Calculated properties

r2SCAN molecular dynamics run on F-for-OH exchanged (5.4 nm⁻²) reconstructed amorphous Al₂O₃ with OH, recoil ejection of AlF from the surface, kick along the outward normal to the group AlF as a whole with ligands that it shared with its neighbours, which has 3 Al-O and 1 F-Al bonds to the surface and whose Al lies 2.24 Å below the highest atom, 1.11 nm² cell at 0 K, one trajectory after a recoil of 21.57 eV (remark: a learned potential made the glass) finished: change in potential energy ΔU at t = 5.72 fs = 1.58 eV, change in potential energy ΔU at t = 11.66 fs = 3.40 eV, change in potential energy ΔU at t = 16.81 fs = 4.81 eV, change in potential energy ΔU at t = 24.27 fs = 6.81 eV, change in potential energy ΔU at t = 30.82 fs = 8.48 eV, change in potential energy ΔU at t = 39.83 fs = 10.56 eV
r2SCAN+rVV10//rev-vdW-DF2 run on the reaction H2O* + O* → 2 OH* on Ni/Si-terminated NiSi(111) precovered with 13.0 O per nm², 1.16 nm² cell (remark: the same calculation in rev-vdW-DF2 missed its lab check on clean surfaces' barriers; the surface itself rearranges; the layer rearranges into a lower form than its reference; an adsorbed state may be short-lived; the layer has a lower arrangement that the search missed; may include a further rebuilding of the surface; the products may have a lower form, or attract; the top lies below the separated reactants or products) finished: reverse activation barrier from the separately adsorbed products = -1.35 eV
r2SCAN+rVV10 run on (101̄0) face of AlN whose topmost Al atoms each carry one NH₂ and whose topmost N atoms each carry one H, band of the Al-N stretch of NH2 bonded to Al and Mo (mixed with the wag of NH2 bonded to Al; 2 modes per cell) at the reacting site after the step N-H* + MoO2Cl2 → N-MoO2Cl* + HCl, 0.9 nm² cell (remark: the product may have lower forms; less sure, as it couples to atoms that were held) finished: position of the band's lowest-lying mode in the harmonic approximation = 636 cm-1, harmonic vibrational frequency of the band's highest mode = 650 cm-1
PBEsol on rescaled r2SCAN geometries run on Nb (space group Im-3m), interstitial B, under 1 bar each of B2H6 and H2, if no compound forms (remark: the same calculation in r2SCAN missed its lab check on heats of solution; beyond the dilute limit, so only a formal value) finished: common logarithm of the equilibrium B-to-host atom ratio in solid solution at 100 °C = 5.3, common logarithm of the equilibrium B-to-host atom ratio in solid solution at 400 °C = 5.4, common logarithm of the equilibrium B-to-host atom ratio in solid solution at 800 °C = 5.6
DFT-HSE06 run on wurtzite zinc monoxide (space group P6₃mc), vacancy–Ga complex (VO–GaZn), net spin 1 μB at charge +2 and 0 μB at charge +1 (remark: one charge is never the lowest (negative U); the pair isn't bound at some charges; such energies were too low in their lab check) finished: Eem for electron capture at q = +2 (vertical, if radiative) = 0.60 eV, vertical hole photoionization energy of the defect in charge state +2 = 1.95 eV
r2SCAN+rVV10 run on bilayer of SnSSe (Se-Sn-S from the bottom) on GaSe with its upper layer shifted 1/6 of the cell's long diagonal from AbbA AbC stacking, sites lettered from the bottom, anions in capitals, strained to a common lattice, AbbA BcA is at 1/3 (remark: not checked against measurements) finished: ΔE_stack (reference: AbbA BcA) = 42.93 meV per unit cell, perpendicular distance between facing atomic planes of neighbouring layers = 3.623 angstrom, potential step ΔV (upper minus lower vacuum) = -343.9 mV
rev-vdW-DF2//r2SCAN+rVV10 run on hexagonal La₂O₃(0001) with 1.7 HCl nm⁻² adsorbed on the initially clean surface, removal of one surface atom as H2O(g), 1.20 nm² cell (remark: not checked against measurements; an upper bound) finished: lowest removal energy found among the sites, with any ligands supplied by the surface = 1.32 eV
HSE06 ΔSCF on r2SCAN+rVV10 geometries run on Si(100)-(2×1) slab with one NH₂ at the same end of every dimer in a row and one H at the opposite end, F atom (bonded to Si of the surface; one of 2 alike) of reacted XeF2 (split into Xe (with no bond to the surface) and 2 × F (on Si)), coverage 0.85 per nm² (remark: not checked against measurements; other products may be lower) finished: F 1s binding energy shift relative to F bonded to Xe in gas-phase XeF₂ = -1.41 eV
r2SCAN on HSE06 geometries run on baddeleyite (zirconium(IV) oxide), Hf–C complex (HfZr–CO), charge +1, spin 1/2, on the O site with 3 Zr at a mean 2.09 Å, about C1 symmetry, nucleus: O with 1 C at 1.44 Å and 3 Zr at 2.23 to 2.24 Å, 1.44 Å from the atom with the most spin (remark: in a test radical the isotropic part was over 25% off the all-electron value) finished: ¹⁷O Fermi contact term = -21.0 MHz, ¹⁷O dipolar hyperfine coupling T (A∥ = a_iso + 2T) = -11.6 MHz
optB86b-vdW on r2SCAN geometries run on Zr (space group P63/mmc), Mn migration by the vacancy mechanism, on Zr's site, paired with a vacancy of Zr (remark: the same calculation in r2SCAN missed its lab check on differences between solutes) finished: activation energy of diffusion with equilibrium vacancies = 3.05 eV, extrinsic diffusion activation energy (fixed vacancy concentration) = 0.88 eV
PBE0-D3(BJ)/SMD//B3LYP-D4 run on aqueous Ge–H oxidation reaction between CH3C(O)OOH and the Ge(GeH₃)F₂-H cluster model of Ge, 3 further explicit waters, etchant at 1 mol/L, multistep oxidation (remark: this method missed its lab check; the change with temperature is unreliable; ωB97M-V's barriers for Ge and SiGe are far above those from measured etch rates) finished: decadic logarithm of the Eyring–Polanyi rate per bond in s⁻¹ at 80 °C with etchant at 1 mol dm⁻³ = -4.3
r2SCAN+rVV10 run on short-circuited Ru/wz-AlN/Ru heterostructure with all layers (0001)-oriented, 8 cation planes thick, hcp Ru strained to fit the film, abrupt single-domain model, with 1/3 H added for each outermost cation at its top interface, polarized away from the top interface, at the interface that the polarization points away from (remark: not checked against measurements) finished: maximum height of the film's N atoms above its outermost cation plane = 0.57 angstrom
RPBE//rev-vdW-DF2 run on splitting of Al(CH₃)₂F* into Al(CH₃)F* + CH₃* on the mixed aluminum/ruthenium-terminated RuAl(110) surface finished: Ea from the adsorbed reactant = 0.02 eV, TS energy vs. gas-phase reactant = -0.78 eV
DD-PBE0 on HSE06 geometries run on rutile SnO2 (space group P42/mnm), W on Sn's site, charge +1, spin 1/2, about D2h symmetry, nucleus: W with 6 O at 1.95 to 1.99 Å, part of the defect and with the most spin (remark: transition-metal guests' couplings missed their lab check; sensitive to the k-mesh; much of the isotropic part may be the PAW potential's error; the PAW potential made test molecules' isotropic parts too large; the orbital term is left out, and may be large; the isotropic part lacks core polarization) finished: ¹⁸³W Fermi contact coupling a_iso = -126 MHz
DFT-r2SCAN run on amorphous oxide with a metal composition of In:Ga:Zn = 3:1:1, In atom (bonded to 5 O; to 6 O without the defect; 2.51 Å from the defect) at an O vacancy with one H 3.4 Å away (charge -1; as H on metal; the missing O was bonded to 2 In, 1 Ga and 1 Zn; the metals nearest to the vacant site are In at 1.9 Å, In at 1.9 Å, In at 2.5 Å, Zn at 2.5 Å and Ga at 3.3 Å) (remark: such values missed their lab check, which had only other elements; a learned potential made the glass; metals trap two of the electrons, and in HSE06 such forms are almost never as stable as charge +1) finished: C_Q (e²qQ/h) of ¹¹⁵In = -234 MHz, ηQ = 0.21
DFT-HSE06 run on cubic diamond (carbon), C–Al complex (Cᵢ–Al_C), charge 0, spin 1/2, about C1 symmetry, nucleus: C with 4 C at 1.48 to 1.60 Å, 2.16 Å from the atom with the most spin finished: isotropic HFCC for ¹³C = 56.7 MHz, anisotropic ¹³C HFC A_aniso (A∥ = A_iso + 2A_aniso) = 5.76 MHz, net spin within the atom's Voronoi cell = 0.043 electrons, net s-electron spin within the atom's projector augmented-wave sphere = 0.008 electrons, site-projected net spin of p character (PAW sphere) = 0.024 electrons
binary-encounter-Bethe (BEB) theory on Hartree-Fock orbitals with an ωB97M-V threshold run on gaseous SnMe3(acac), name: (acetylacetonato)trimethyltin (remark: this method missed its lab check) finished: total electron-impact ionization cross section at the peak = 26.3 Å²
PBE0-D3(BJ)//ωB97X-D3(BJ) run on gas-phase oxidative addition WCp2 + H2S → WHCp2(SH) (remark: the same calculation in ωB97M-V missed its lab check on activation energies; part of the path wasn't followed, so the barrier may be higher; strong spin-orbit coupling is left out) finished: H(TS) − H(separated reactants) at 298 K on the triplet (S = 1) surface = 17.2 kJ mol⁻¹
DFT-r2SCAN run on regular C-C bond with an added Cl atom near the SiO₂/polar-face 4H-SiC interface (model 4), 1.1 Å into the 4H-SiC from interface 1, the Si face, (0001), of 4H-SiC against SiO2 (remark: one site in one model; the defect moves or rebonds away from this site; the passivant doesn't stay bonded at the defect; not checked against measurements) finished: chlorine binding energy (positive when bound, relative to the free atom) for a charge-conserving reaction at q = +1 = 2.52 eV
DFT-HSE06 run on near-interfacial B_i defect in an a-SiO₂/a-InGaZnO₄ stack, 0.6 Å into the amorphous SiO2 from interface 2, bonded to 3 O at charge +3, bonded to 3 O at charge +1 (remark: one site in one model; a metastable level; not converged with the cell's size; this method missed its lab check; includes rebonding) finished: mass-weighted atomic displacement on charge capture or emission, ΔQ (+2/+1) = 19.5 amu^½ Å
DFT-r2SCAN run on amorphous In-Ga-Zn oxide (In:Ga:Zn = 2:1:1), Ga atom (bonded to 4 O; 3.75 Å from the defect) (the lower in coupling of 2 such) at an O vacancy holding one H (charge -1; as H on metal; the missing O was bonded to 2 In and 1 Ga; nearest metals In at 2.0 Å, In at 2.1 Å, Ga at 2.1 Å, Zn at 2.7 Å and Zn at 3.2 Å) (remark: such values missed their lab check; a learned potential made the glass; it may ionize in a larger cell; metals trap two of the electrons, and in HSE06 such forms are almost never as stable as charge +1) finished: nuclear quadrupole coupling constant C_Q of ⁷¹Ga = -5.1 MHz, ηQ = 0.49
DFT-r2SCAN run on 4H-carborundum, Ga–As complex (GaSi–AsSi), 4H polytype, charge 0, on the Si site with 4 C at 1.88 to 1.89 Å and the Si site with 4 C at 1.89 to 1.90 Å finished: QTAIM charge of a single C atom 1.2 Å away from the defect centre = -2.06 e, C Bader charge averaged over 2 atoms of the type with the lower signed value among 2 types 2.5 Å from the defect center = -2.56 e, q_Bader(C) at 2.5 Å from the defect centre (mean of 2 atoms, higher-valued of 2 distinct sets there) = -2.28 e, QTAIM charge of a single Si atom 2.7 Å away from the defect centre = 2.78 e, QTAIM charge of a single C atom 3.3 Å away from the defect centre = -2.29 e, QTAIM charge of a single C atom 3.4 Å away from the defect centre = -2.55 e
r2SCAN with HSE06 band edges run on Ga7AlAs8 (space group F-43m), Mg on Al's site, an ordered alloy, with the pure elements as reservoirs (remark: not checked against measurements) finished: formation energy (EF = Eg/2) = 0.32 eV, equilibrium charge state for a mid-gap Fermi level = -1 e
r2SCAN+rVV10 run on TeO₂ (amorphous), reaction Te-O + H2O → Te-OH + H-O of one molecule with one Te-O bond, at one 1.86 Å bond picked as typical, with the attacked Te bonded to 4 O, and the leaving O to 2 Te at an angle of 156° to the bond (remark: a learned potential made the glass) finished: theoretical zone-center band gap of the bare supercell before adding the molecule = 3.00 eV, theoretical zone-centre energy gap of the cell before the neighbouring molecule reacts = 2.99 eV, theoretical transition-state band gap at Γ = 2.86 eV, theoretical Γ-point electronic gap of the cell in the reaction's final state = 2.85 eV
ωB97M-V/SMD//B3LYP-D4 run on H₃PO₄-mediated hydrolysis of the Si-O bond in the Si(CH₂OH)(OH)₂-OSiH₃ cluster (low-k film or silane monolayer model) in aqueous solution, 3 further explicit waters, etchant at 1 mol/L, associative path (remark: this method missed its lab check) finished: free energy of the pre-reaction complex with respect to the isolated reactants at 25 °C = 6.8 kJ mol⁻¹, ΔG of the adduct intermediate with respect to the separate reactants at 25 °C = 71.4 kJ mol⁻¹, ΔG(separated reactants → TS2) for Si–O bond cleavage with transfer of hydrogen at 25 °C = 76.1 kJ mol⁻¹, free energy of the product complex with respect to the isolated reactants at 25 °C = 24.5 kJ mol⁻¹
DFT-r2SCAN run on H interstitial adjacent to the In-terminated InAs(001)/HfO₂ interface, 0.8 Å into the amorphous HfO2 from interface 1, the upper cation-terminated (001) face of InAs against HfO2, bonded to 1 O at charge +1, bonded to 1 Hf + 1 In at charge -1 (remark: one site in one model; shallow levels aren't counted) finished: lowest-energy charge state over the entire InAs bandgap = 1 e
TASK on r2SCAN geometries run on GaP (F-43m) with Zn replacing 3.12% of the Ga atoms (7.7×10²⁰ cm⁻³), periodic array of neutral dopants, at the undoped r2SCAN lattice, no spin-orbit coupling (remark: the same calculation in HSE06 missed its lab check) finished: optical effective mass of the undoped host at the same hole concentration in the rigid-band approximation = 0.436 m₀, unscreened plasma energy of the undoped host in the rigid-band approximation at the same hole concentration = 1.56 eV
HISS run on oxygen vacancy near the a-La₂O₃/a-HfO₂ interface, 2.3 Å into the amorphous HfO2 from interface 1, at a site bonded to 3 Hf (remark: one site in one model; not converged with the cell's size; a lower structure may be missing; the same calculation in HSE06 missed its lab check) finished: (+2/+1) charge transition level above the VBM of amorphous La₂O₃ = 3.75 eV
r2SCAN molecular dynamics run on α-quartz SiO₂(0001) with 9.7 geminal silanols per nm², after adding 5.6 HCl per nm², one impact of a neutral 25 eV Ar atom, incident along the normal, on a line that passes 1.41 Å from Cl 2.6 Å above the top and 1.92 Å from H 2.7 Å above the top, slab at 0 K, depths below the host's highest atom, negative above it (remark: the total energy wasn't well conserved; one trajectory, not a mean) finished: E_kin of the projectile at 1.2 fs = 25.00 eV, E_kin of the projectile at 7.1 fs = 24.87 eV, E_kin of the projectile at 13 fs = 24.07 eV, E_kin of the projectile at 19 fs = 20.89 eV, E_kin of the projectile at 24.1 fs = 17.08 eV, E_kin of the projectile at 26.7 fs = 16.03 eV
optB88-vdW on rev-vdW-DF2 geometries run on clean rutile GeO₂(110) slab, ordered monolayer of the thiol C6H6S (R-SH → RS* + H*, R = phenyl, H* on a surface anion), 3.74 molecules per nm², 2 per cell (remark: not checked against measurements; sensitive to the slab's thickness) finished: SAM formation energy per molecule vs the unfunctionalized surface and gas-phase precursor (negative if exothermic) = -1.49 eV
DFT-r2SCAN run on Ti (titanium) (space group P6₃/mmc), Ti-site W at the energy barrier top for 1/3[1̄21̄0] shear on (101̄0) (remark: this method probably overstates the magnetism) finished: nearest-neighbour distance of W at the site closest to the fault plane = 2.617 angstrom, dNN(W) far from the fault = 2.773 angstrom
r2SCAN+rVV10//rev-vdW-DF2 run on surface reaction Si₂H₆(ads) → 2 SiH₃(ads) on Si-terminated C54-TiSi₂(111) with 10.3 CH₃ per nm² coadsorbed, 1.36 nm² cell (remark: the same calculation in rev-vdW-DF2 missed its lab check on clean surfaces' barriers; the layer has a lower arrangement that the search missed; the barrier may be too high, as the path starts above the reactants' lowest state; the surface itself rearranges; the program warned about an electronic state; counts from the reactant's rearranged layer; the top may be too high, as its layer is in a higher form than the reactant's; may include a further rebuilding of the surface; the barrier may be too low, as DFT didn't follow the whole path) finished: TS energy vs. gas-phase reactant = 3.26 eV